First-principles data

r²SCAN gives orthorhombic YFeRu (Imma) a net magnetization of 0.61 T and a spin polarisation at the Fermi level of -15 %.
r²SCAN+rVV10 gives orthorhombic Sr₂GaTeSe₅ (Cmc2₁) an occupation n_4s per Ga atom of 1.1, a normalized first moment of the occupied Ga 4s projected density of states about EF of -8.01 eV, an occupation n_4p per Ga atom of 1.8, an occupation n_5s per Te atom of 1.9, a normalized first moment of the occupied Te 5s projected density of states about EF of -12.18 eV and an occupation n_5p per Te atom of 3.4.
r²SCAN predicts that V5Al8 (Cm) has a worst-axis resistivity scaling figure of merit ρ0 × λ of 55.7 ×10⁻¹⁶ Ω m² and a charge-current spin polarization Pj of -14 %.
r²SCAN+rVV10 shifted to the HSE06 gap gives monoclinic Li₂SrThCl₈ (P2/m) an absorption threshold for vertical transitions at α = 1 μm⁻¹ of 5.73 eV, a calculated offset of the absorption onset above the band gap of 0.19 eV, an absorption threshold for vertical transitions at α = 10 μm⁻¹ of 6.08 eV, a direct-transition absorption coefficient α(589 nm) of 0.00 per μm and a photovoltaic efficiency limit of a 0.5 μm film from direct optical transitions of 0.0 %.